{"compound": "trigonal AlBNP", "space_group": "P3m1, no. 156", "method": "SevenNet-l3i5 (machine-learned potential)", "remark": "doubtful: it includes the strain energy of another functional's geometry", "formation enthalpy [eV per atom]": -0.12}